DFT results

crystal	symmetry	method	calculated E_gap [eV]
LaSrZn2Sn2	P-3m1	LAK	0.00